According to RPBE//rev-vdW-DF2, the reaction Rh(acac)(CO)2* → Rh(CO)2* + acac* on Rh(111) precovered with 10.2 O per nm² (1.57 nm² cell, acac: acetylacetonate) (remark: a lower path may have been missed; the reactant is unbound in this method, so this means little) has an activation energy from the adsorbed reactant of 1.65 eV.
At the RPBE//rev-vdW-DF2 level, the SiClF* → SiF* + Cl* step on the Si-terminated IrSi(011) slab (axes b < a < c) shows an activation energy from the adsorbed reactant of 0.41 eV.
According to RPBE//rev-vdW-DF2, the reaction Al(CH3)2Cl* → Al(CH3)2* + Cl* on Al/Ni-terminated NiAl(110) precovered with 12.8 Al per nm² (0.94 nm² cell) (remark: further bonds break past the saddle) has an activation energy from the adsorbed reactant of 0.30 eV, an E_a,app (from the gas-phase reactant) of -0.19 eV and a transition-state energy relative to that on the clean surface, both referenced to the gas phase of -0.24 eV.
According to optB88-vdW//rev-vdW-DF2, the reaction Al(CH3)2ClI* → Al(CH3)2Cl* + I* on Al-terminated Al3Ta(110) (remark: the same calculation in rev-vdW-DF2 missed its lab check; an earlier saddle may be higher; only an estimate, as no saddle converged) has an activation energy from the adsorbed reactant of 0.12 eV.
According to rev-vdW-DF2, CC(O)CHC(CF3)O(a) → CHC(CF3)O(a) + CCO(a) on the ruthenium (0001) surface (remark: this method missed its lab check) has an activation energy from the adsorbed reactant of 0.53 eV.
At the r2SCAN+rVV10//rev-vdW-DF2 level, splitting of chemisorbed CH3C(C)CH2 into adsorbed CH3C(C)CH and a hydrogen adatom on Al-terminated Al3Ti(110) (remark: the same calculation in rev-vdW-DF2 missed its lab check) shows an activation energy from the adsorbed reactant of 1.31 eV.
At the RPBE//rev-vdW-DF2 level, the reaction CoO(tmeda)* → Co(tmeda)* + O* on Co(0001) (tmeda: tetramethylethylenediamine) shows an activation energy from the adsorbed reactant of 0.12 eV.
At the optB88-vdW//rev-vdW-DF2 level, the dissociation of adsorbed MoONCl into adsorbed MoOCl and N on Mo/N-terminated β-Mo2N(001) (remark: the same calculation in rev-vdW-DF2 missed its lab check) shows an activation energy from the adsorbed reactant of 1.18 eV.
At the rev-vdW-DF2 level, SiICH2CHCH2* → CH2CHCH2* + SiI* over Ni-terminated δ-Ni2Si (100) (b < a < c) (remark: this method missed its lab check; the saddle has no imaginary mode on a rigid slab; an earlier saddle may be higher) shows an activation energy from the adsorbed reactant of 0.70 eV.
According to optB88-vdW//rev-vdW-DF2, the reaction SiIN(C(CH3)(NCH3))(CH3)* → SiN(C(CH3)(NCH3))(CH3)* + I* on Co/Si-terminated CoSi(100) (remark: the same calculation in rev-vdW-DF2 missed its lab check; an adsorbate has partly split; close to its periodic image, so may depend on the cell's size; the top lies below the separated reactants or products) has an activation energy from the adsorbed reactant of 0.06 eV.
According to optB88-vdW//rev-vdW-DF2, the loss of one F atom from adsorbed BHF2 to the Mo(110) surface, leaving BHF* and F* (remark: the same calculation in rev-vdW-DF2 missed its lab check) has an activation energy from the adsorbed reactant of 0.30 eV and an E_a,app (from the gas-phase reactant) of -0.82 eV.
At the rev-vdW-DF2 level, Ti(NH3)F* dissociation to Ti(NH2)F* + H* on the TiN(100) surface exposing both N and Ti (remark: this method missed its lab check) shows an activation energy from the adsorbed reactant of 0.45 eV.